DFT results

## Li2TlLaBr6 [R3]
DFT-HSE06 results
calculated bandgap: 4.60 eV

## CsTlIn₂Br₈ [I4̄]
r2SCAN+rVV10 results
mean atomic volume: 37.2 Å³ per atom

## Sr₂Ca₃Au₂ [C2/m]
DFT-r2SCAN results
D(E_F) with spin-orbit interaction: 0.75 per eV per atom

## NpI3 [Cmcm], 237Np Mössbauer spectrum
r2SCAN+rVV10 results
Np isomer shift δ (vs. NpAl₂): 31 mm/s